DFT results

GaOF in No. 92, valence-band holes by r2SCAN+SOC => 600 K Seebeck coefficient when doped to 1e+18 carriers per cubic centimeter 762 μV K⁻¹, 600 K Seebeck coefficient when doped to 1e+19 carriers per cubic centimeter 564 μV K⁻¹, 600 K Seebeck coefficient when doped to 1e+20 carriers per cubic centimeter 367 μV K⁻¹, 600 K Seebeck coefficient when doped to 1e+21 carriers per cubic centimeter 181 μV K⁻¹
SiAs₄Se₈ in No. 216, mobile electrons by r2SCAN+SOC (remark: The undoped crystal's own electrons and holes change the coefficient by 10 μV/K or more up to 10¹⁹ per cm³ at 900 K, and the second set's often at heavier doping and lower temperature too. Those values hang on the gap, and on giving electrons and holes the same relaxation time. r2SCAN usually makes a gap too narrow. HSE06 gives these bands a gap of 0.98 eV) => 600 K Seebeck coefficient when doped to 1e+18 carriers per cubic centimeter -506 μV K⁻¹, 600 K Seebeck coefficient when doped to 1e+19 carriers per cubic centimeter -320 μV K⁻¹, 600 K Seebeck coefficient when doped to 1e+20 carriers per cubic centimeter -144 μV K⁻¹, 600 K Seebeck coefficient when doped to 1e+21 carriers per cubic centimeter -38 μV K⁻¹
Sr₂Sn₃O₈ in No. 12, mobile electrons by r2SCAN+SOC => 600 K Seebeck coefficient when doped to 1e+18 carriers per cubic centimeter -456 μV K⁻¹, 600 K Seebeck coefficient when doped to 1e+19 carriers per cubic centimeter -262 μV K⁻¹, 600 K Seebeck coefficient when doped to 1e+20 carriers per cubic centimeter -99 μV K⁻¹
AgCu2SbSe4 in I-42m, holes by r2SCAN+SOC (remark: The undoped crystal's own electrons and holes change the coefficient by 10 μV/K or more up to 10²⁰ per cm³ at 300 K, up to 10²⁰ at 600 K and up to 10²¹ at 900 K, and the second set's often at heavier doping and lower temperature too. Those values, of which some even have their sign reversed, hang on the overlap, and on giving electrons and holes the same relaxation time. r2SCAN can close a real gap) => 600 K Seebeck coefficient when doped to 1e+18 carriers per cubic centimeter 10 μV K⁻¹, 600 K Seebeck coefficient when doped to 1e+19 carriers per cubic centimeter 18 μV K⁻¹, 600 K Seebeck coefficient when doped to 1e+20 carriers per cubic centimeter 82 μV K⁻¹, 600 K Seebeck coefficient when doped to 1e+21 carriers per cubic centimeter 107 μV K⁻¹
MgHgSe2 in Pmn21, holes by r2SCAN+SOC (remark: The undoped crystal's own electrons and holes change the coefficient by 10 μV/K or more up to 10¹⁸ per cm³ at 900 K, and the second set's often at heavier doping and lower temperature too. Those values hang on the gap, and on giving electrons and holes the same relaxation time. r2SCAN usually makes a gap too narrow. HSE06 gives these bands a gap of 1.31 eV) => 600 K Seebeck coefficient when doped to 1e+18 carriers per cubic centimeter 588 μV K⁻¹, 600 K Seebeck coefficient when doped to 1e+19 carriers per cubic centimeter 390 μV K⁻¹, 600 K Seebeck coefficient when doped to 1e+20 carriers per cubic centimeter 196 μV K⁻¹, 600 K Seebeck coefficient when doped to 1e+21 carriers per cubic centimeter 64 μV K⁻¹
BaMg5Si3 in Cmcm, holes by r2SCAN+SOC (remark: The undoped crystal's own electrons and holes change the coefficient by 10 μV/K or more up to 10¹⁹ per cm³ at 300 K, up to 10²⁰ at 600 K and up to 10²⁰ at 900 K, and the second set's often at heavier doping and lower temperature too. Those values, of which some even have their sign reversed, hang on the overlap, and on giving electrons and holes the same relaxation time. r2SCAN can close a real gap. HSE06 gives these bands a gap of 0.07 eV) => 600 K Seebeck coefficient when doped to 1e+18 carriers per cubic centimeter -1 μV K⁻¹, 600 K Seebeck coefficient when doped to 1e+19 carriers per cubic centimeter 13 μV K⁻¹, 600 K Seebeck coefficient when doped to 1e+20 carriers per cubic centimeter 104 μV K⁻¹, 600 K Seebeck coefficient when doped to 1e+21 carriers per cubic centimeter 62 μV K⁻¹
PtSnSe in No. 29, valence-band holes by r2SCAN+SOC (remark: The undoped crystal's own electrons and holes change the coefficient by 10 μV/K or more up to 10¹⁹ per cm³ at 600 K and up to 10²⁰ at 900 K, and the second set's often at heavier doping and lower temperature too. Those values, of which some even have their sign reversed, hang on the gap, and on giving electrons and holes the same relaxation time. r2SCAN usually makes a gap too narrow. HSE06 gives these bands a gap of 0.67 eV) => 600 K Seebeck coefficient when doped to 1e+18 carriers per cubic centimeter 191 μV K⁻¹, 600 K Seebeck coefficient when doped to 1e+19 carriers per cubic centimeter 458 μV K⁻¹, 600 K Seebeck coefficient when doped to 1e+20 carriers per cubic centimeter 279 μV K⁻¹, 600 K Seebeck coefficient when doped to 1e+21 carriers per cubic centimeter 109 μV K⁻¹
ZrS₂ in No. 166, valence-band holes by HSE06+SOC => 600 K Seebeck coefficient when doped to 1e+18 carriers per cubic centimeter 673 μV K⁻¹, 600 K Seebeck coefficient when doped to 1e+19 carriers per cubic centimeter 475 μV K⁻¹, 600 K Seebeck coefficient when doped to 1e+20 carriers per cubic centimeter 278 μV K⁻¹, 600 K Seebeck coefficient when doped to 1e+21 carriers per cubic centimeter 105 μV K⁻¹
BiSiSe₃ in No. 148, valence-band holes by r2SCAN+SOC (remark: The undoped crystal's own electrons and holes change the coefficient by 10 μV/K or more up to 10¹⁸ per cm³ at 600 K and up to 10¹⁹ at 900 K, and the second set's often at heavier doping and lower temperature too. Those values hang on the gap, and on giving electrons and holes the same relaxation time. r2SCAN usually makes a gap too narrow. HSE06 gives these bands a gap of 0.72 eV) => 600 K Seebeck coefficient when doped to 1e+18 carriers per cubic centimeter 487 μV K⁻¹, 600 K Seebeck coefficient when doped to 1e+19 carriers per cubic centimeter 320 μV K⁻¹, 600 K Seebeck coefficient when doped to 1e+20 carriers per cubic centimeter 152 μV K⁻¹, 600 K Seebeck coefficient when doped to 1e+21 carriers per cubic centimeter 57 μV K⁻¹
Sc₂SnTe₄ in No. 12, valence-band holes by r2SCAN+SOC (remark: The undoped crystal's own electrons and holes change the coefficient by 10 μV/K or more up to 10¹⁹ per cm³ at 300 K, up to 10²⁰ at 600 K and up to 10²⁰ at 900 K, and the second set's often at heavier doping and lower temperature too. Those values, of which some even have their sign reversed, hang on the gap, and on giving electrons and holes the same relaxation time. r2SCAN usually makes a gap too narrow. HSE06 gives these bands a gap of 0.27 eV) => 600 K Seebeck coefficient when doped to 1e+18 carriers per cubic centimeter -58 μV K⁻¹, 600 K Seebeck coefficient when doped to 1e+19 carriers per cubic centimeter -28 μV K⁻¹, 600 K Seebeck coefficient when doped to 1e+20 carriers per cubic centimeter 111 μV K⁻¹
Li₂HfO₃ in No. 15, valence-band holes by HSE06+SOC => 600 K Seebeck coefficient when doped to 1e+18 carriers per cubic centimeter 754 μV K⁻¹, 600 K Seebeck coefficient when doped to 1e+19 carriers per cubic centimeter 556 μV K⁻¹, 600 K Seebeck coefficient when doped to 1e+20 carriers per cubic centimeter 364 μV K⁻¹, 600 K Seebeck coefficient when doped to 1e+21 carriers per cubic centimeter 201 μV K⁻¹
Ba₂ZnSi₂O₇ in No. 15, valence-band holes by r2SCAN+SOC => 600 K Seebeck coefficient when doped to 1e+18 carriers per cubic centimeter 758 μV K⁻¹, 600 K Seebeck coefficient when doped to 1e+19 carriers per cubic centimeter 560 μV K⁻¹, 600 K Seebeck coefficient when doped to 1e+20 carriers per cubic centimeter 362 μV K⁻¹, 600 K Seebeck coefficient when doped to 1e+21 carriers per cubic centimeter 169 μV K⁻¹
B-Ta₂O₅, valence-band holes by r2SCAN+SOC => 600 K Seebeck coefficient when doped to 1e+18 carriers per cubic centimeter 769 μV K⁻¹, 600 K Seebeck coefficient when doped to 1e+19 carriers per cubic centimeter 571 μV K⁻¹, 600 K Seebeck coefficient when doped to 1e+20 carriers per cubic centimeter 373 μV K⁻¹, 600 K Seebeck coefficient when doped to 1e+21 carriers per cubic centimeter 181 μV K⁻¹
CuGaCl₄ in No. 112, valence-band holes by HSE06+SOC (remark: The holes are so heavy that they may hop rather than move in bands, which the calculation assumes) => 600 K Seebeck coefficient when doped to 1e+18 carriers per cubic centimeter 835 μV K⁻¹, 600 K Seebeck coefficient when doped to 1e+19 carriers per cubic centimeter 637 μV K⁻¹, 600 K Seebeck coefficient when doped to 1e+20 carriers per cubic centimeter 439 μV K⁻¹, 600 K Seebeck coefficient when doped to 1e+21 carriers per cubic centimeter 245 μV K⁻¹
Ba₄Bi₃SbO₁₂ in No. 12, valence-band holes by r2SCAN+SOC (remark: The undoped crystal's own electrons and holes change the coefficient by 10 μV/K or more up to 10¹⁸ per cm³ at 900 K, and the second set's often at heavier doping and lower temperature too. Those values hang on the gap, and on giving electrons and holes the same relaxation time. r2SCAN usually makes a gap too narrow. HSE06 gives these bands a gap of 1.33 eV) => 600 K Seebeck coefficient when doped to 1e+18 carriers per cubic centimeter 693 μV K⁻¹, 600 K Seebeck coefficient when doped to 1e+19 carriers per cubic centimeter 496 μV K⁻¹, 600 K Seebeck coefficient when doped to 1e+20 carriers per cubic centimeter 298 μV K⁻¹, 600 K Seebeck coefficient when doped to 1e+21 carriers per cubic centimeter 105 μV K⁻¹
Sr2Bi2O2Se3 in C2/m, electrons by r2SCAN+SOC (remark: The undoped crystal's own electrons and holes change the coefficient by 10 μV/K or more up to 10¹⁸ per cm³ at 900 K, and the second set's often at heavier doping and lower temperature too. Those values hang on the gap, and on giving electrons and holes the same relaxation time. r2SCAN usually makes a gap too narrow. HSE06 gives these bands a gap of 1.25 eV) => 600 K Seebeck coefficient when doped to 1e+18 carriers per cubic centimeter -630 μV K⁻¹, 600 K Seebeck coefficient when doped to 1e+19 carriers per cubic centimeter -432 μV K⁻¹, 600 K Seebeck coefficient when doped to 1e+20 carriers per cubic centimeter -236 μV K⁻¹, 600 K Seebeck coefficient when doped to 1e+21 carriers per cubic centimeter -69 μV K⁻¹
ordered Mg₀.₅Hg₀.₅Te in No. 122, valence-band holes by r2SCAN+SOC => 600 K Seebeck coefficient when doped to 1e+18 carriers per cubic centimeter 590 μV K⁻¹, 600 K Seebeck coefficient when doped to 1e+19 carriers per cubic centimeter 393 μV K⁻¹, 600 K Seebeck coefficient when doped to 1e+20 carriers per cubic centimeter 205 μV K⁻¹, 600 K Seebeck coefficient when doped to 1e+21 carriers per cubic centimeter 74 μV K⁻¹
MgZn₂S₃ in No. 44, valence-band holes by r2SCAN+SOC => 600 K Seebeck coefficient when doped to 1e+18 carriers per cubic centimeter 717 μV K⁻¹, 600 K Seebeck coefficient when doped to 1e+19 carriers per cubic centimeter 519 μV K⁻¹, 600 K Seebeck coefficient when doped to 1e+20 carriers per cubic centimeter 324 μV K⁻¹, 600 K Seebeck coefficient when doped to 1e+21 carriers per cubic centimeter 145 μV K⁻¹
Ag₃NbS₄ in No. 215, valence-band holes by r2SCAN+SOC => 600 K Seebeck coefficient when doped to 1e+18 carriers per cubic centimeter 682 μV K⁻¹, 600 K Seebeck coefficient when doped to 1e+19 carriers per cubic centimeter 485 μV K⁻¹, 600 K Seebeck coefficient when doped to 1e+20 carriers per cubic centimeter 294 μV K⁻¹, 600 K Seebeck coefficient when doped to 1e+21 carriers per cubic centimeter 125 μV K⁻¹
SrMgCr₂O₈ in No. 164, valence-band holes by r2SCAN+SOC => 600 K Seebeck coefficient when doped to 1e+18 carriers per cubic centimeter 711 μV K⁻¹, 600 K Seebeck coefficient when doped to 1e+19 carriers per cubic centimeter 513 μV K⁻¹, 600 K Seebeck coefficient when doped to 1e+20 carriers per cubic centimeter 315 μV K⁻¹, 600 K Seebeck coefficient when doped to 1e+21 carriers per cubic centimeter 133 μV K⁻¹
ordered GeSe₀.₅S₀.₅ in No. 11, valence-band holes by HSE06+SOC => 600 K Seebeck coefficient when doped to 1e+18 carriers per cubic centimeter 655 μV K⁻¹, 600 K Seebeck coefficient when doped to 1e+19 carriers per cubic centimeter 457 μV K⁻¹, 600 K Seebeck coefficient when doped to 1e+20 carriers per cubic centimeter 265 μV K⁻¹, 600 K Seebeck coefficient when doped to 1e+21 carriers per cubic centimeter 98 μV K⁻¹
ordered ZnSn₀.₅Si₀.₅P₂ in No. 82, valence-band holes by HSE06+SOC => 600 K Seebeck coefficient when doped to 1e+18 carriers per cubic centimeter 642 μV K⁻¹, 600 K Seebeck coefficient when doped to 1e+19 carriers per cubic centimeter 445 μV K⁻¹, 600 K Seebeck coefficient when doped to 1e+20 carriers per cubic centimeter 255 μV K⁻¹, 600 K Seebeck coefficient when doped to 1e+21 carriers per cubic centimeter 98 μV K⁻¹
LiTaO3 in Cmcm, electrons by HSE06+SOC => 600 K Seebeck coefficient when doped to 1e+18 carriers per cubic centimeter -582 μV K⁻¹, 600 K Seebeck coefficient when doped to 1e+19 carriers per cubic centimeter -385 μV K⁻¹, 600 K Seebeck coefficient when doped to 1e+20 carriers per cubic centimeter -202 μV K⁻¹, 600 K Seebeck coefficient when doped to 1e+21 carriers per cubic centimeter -66 μV K⁻¹
ordered Cd₀.₅Zn₀.₅SnAs₂ in No. 82, mobile electrons by r2SCAN+SOC (remark: The undoped crystal's own electrons and holes change the coefficient by 10 μV/K or more up to 10¹⁸ per cm³ at 600 K and up to 10¹⁸ at 900 K, and the second set's often at heavier doping and lower temperature too. Those values hang on the gap, and on giving electrons and holes the same relaxation time. r2SCAN usually makes a gap too narrow. HSE06 gives these bands a gap of 0.45 eV) => 600 K Seebeck coefficient when doped to 1e+18 carriers per cubic centimeter -99 μV K⁻¹, 600 K Seebeck coefficient when doped to 1e+19 carriers per cubic centimeter -70 μV K⁻¹
Ca₃Cu₂Zn₂P₄ in No. 164, mobile electrons by r2SCAN+SOC (remark: The undoped crystal's own electrons and holes change the coefficient by 10 μV/K or more up to 10¹⁹ per cm³ at 300 K, up to 10²⁰ at 600 K and up to 10²⁰ at 900 K, and the second set's often at heavier doping and lower temperature too. Those values, of which some even have their sign reversed, hang on the gap, and on giving electrons and holes the same relaxation time. r2SCAN usually makes a gap too narrow. HSE06 gives these bands a gap of 0.64 eV) => 600 K Seebeck coefficient when doped to 1e+18 carriers per cubic centimeter 82 μV K⁻¹, 600 K Seebeck coefficient when doped to 1e+19 carriers per cubic centimeter -5 μV K⁻¹, 600 K Seebeck coefficient when doped to 1e+20 carriers per cubic centimeter -231 μV K⁻¹, 600 K Seebeck coefficient when doped to 1e+21 carriers per cubic centimeter -112 μV K⁻¹
defect chalcopyrite HgAl₂Te₄, mobile electrons by r2SCAN+SOC => 600 K Seebeck coefficient when doped to 1e+18 carriers per cubic centimeter -529 μV K⁻¹, 600 K Seebeck coefficient when doped to 1e+19 carriers per cubic centimeter -334 μV K⁻¹, 600 K Seebeck coefficient when doped to 1e+20 carriers per cubic centimeter -160 μV K⁻¹, 600 K Seebeck coefficient when doped to 1e+21 carriers per cubic centimeter -48 μV K⁻¹
Ag3AsO4 in R3c, holes by HSE06+SOC => 600 K Seebeck coefficient when doped to 1e+18 carriers per cubic centimeter 768 μV K⁻¹, 600 K Seebeck coefficient when doped to 1e+19 carriers per cubic centimeter 570 μV K⁻¹, 600 K Seebeck coefficient when doped to 1e+20 carriers per cubic centimeter 372 μV K⁻¹, 600 K Seebeck coefficient when doped to 1e+21 carriers per cubic centimeter 178 μV K⁻¹
Cd₃TeO₆ in No. 148, mobile electrons by r2SCAN+SOC => 600 K Seebeck coefficient when doped to 1e+18 carriers per cubic centimeter -404 μV K⁻¹, 600 K Seebeck coefficient when doped to 1e+19 carriers per cubic centimeter -213 μV K⁻¹, 600 K Seebeck coefficient when doped to 1e+20 carriers per cubic centimeter -71 μV K⁻¹
CdSbP in No. 5, mobile electrons by HSE06+SOC => 600 K Seebeck coefficient when doped to 1e+18 carriers per cubic centimeter -456 μV K⁻¹, 600 K Seebeck coefficient when doped to 1e+19 carriers per cubic centimeter -266 μV K⁻¹, 600 K Seebeck coefficient when doped to 1e+20 carriers per cubic centimeter -114 μV K⁻¹
C6H2KN3O7 in P21/m, electrons by r2SCAN+SOC (remark: The electrons are so heavy that they may hop rather than move in bands, which the calculation assumes) => 600 K Seebeck coefficient when doped to 1e+18 carriers per cubic centimeter -788 μV K⁻¹, 600 K Seebeck coefficient when doped to 1e+19 carriers per cubic centimeter -590 μV K⁻¹, 600 K Seebeck coefficient when doped to 1e+20 carriers per cubic centimeter -391 μV K⁻¹, 600 K Seebeck coefficient when doped to 1e+21 carriers per cubic centimeter -190 μV K⁻¹
LaY₇O₁₂ in No. 24, mobile electrons by HSE06+SOC => 600 K Seebeck coefficient when doped to 1e+18 carriers per cubic centimeter -507 μV K⁻¹, 600 K Seebeck coefficient when doped to 1e+19 carriers per cubic centimeter -311 μV K⁻¹, 600 K Seebeck coefficient when doped to 1e+20 carriers per cubic centimeter -135 μV K⁻¹, 600 K Seebeck coefficient when doped to 1e+21 carriers per cubic centimeter -16 μV K⁻¹
C₅H₅Cs in No. 62, valence-band holes by r2SCAN+SOC (remark: The holes are so heavy that they may hop rather than move in bands, which the calculation assumes) => 600 K Seebeck coefficient when doped to 1e+18 carriers per cubic centimeter 849 μV K⁻¹, 600 K Seebeck coefficient when doped to 1e+19 carriers per cubic centimeter 650 μV K⁻¹, 600 K Seebeck coefficient when doped to 1e+20 carriers per cubic centimeter 452 μV K⁻¹, 600 K Seebeck coefficient when doped to 1e+21 carriers per cubic centimeter 252 μV K⁻¹